DFT results

With transition-state theory on r2SCAN+rVV10, we obtain for the reaction Ru(chd)(CO)3 → Ru(chd)(CO)2* + CO* (Ru(chd)(CO)3 = tricarbonyl(1,3-cyclohexadiene)ruthenium) at a full inhibitor layer of aniline (bound by aniline → C6H6N* + ½ H2; 4.5 per nm²) on bare TiN(100) surface (1.78 nm² periodic slab, gas held at 10 Pa) (remark: not checked against measurements; from a constrained structure, not a true saddle; the final products' energy is unknown; with estimated vibrations) a log10 of the net rate per site in s⁻¹, ignoring competing reactions (150 °C) of -51.1, a log10 of the net rate per site in s⁻¹, ignoring competing reactions (250 °C) of -41.8 and a log10 of the net rate per site in s⁻¹, ignoring competing reactions (350 °C) of -35.6.